- (110) Cu2BeGeS4 surface (space group No. 82): r2SCAN meta-GGA surface energy γ 0.65 J m-2
- Sc2Al (space group P63/mmc), (10-12) surface: r2SCAN meta-GGA surface energy γ 1.44 J m-2
- Ba4Ta2O9 (space group P-6), (10-11) surface: r2SCAN meta-GGA surface energy γ 0.73 J m-2
- (110) ordered Ga0.5Al0.5N surface (space group No. 33): r2SCAN+rVV10 surface energy γ 2.40 J m-2
- (20-21) ZnHfN2 surface (space group No. 156): r2SCAN meta-GGA surface energy γ 1.77 J m-2
- (010) ZnSnAsP surface (space group No. 24): r2SCAN+rVV10 surface energy γ 0.92 J m-2
- (10-1) Dy2MgTiO6 surface (space group No. 14): GGA-PBEsol surface energy γ 1.48 J m-2
- (0001) BaZrTeO6 surface (space group No. 163): r2SCAN meta-GGA (remark: may be polar) surface energy γ 1.71 J m-2
- SnTe2 (tin ditelluride) (space group No. 164), (01-11) slab: r2SCAN meta-GGA surface energy γ 0.20 J m-2
- (101) Ga2SiTe surface (space group No. 122): r2SCAN meta-GGA surface energy γ 0.72 J m-2
- (102) TlYP2Se6 surface (space group No. 4): r2SCAN+rVV10 surface energy γ 0.39 J m-2
- (10-12) Y3As2Te surface (space group No. 164): r2SCAN meta-GGA surface energy γ 0.68 J m-2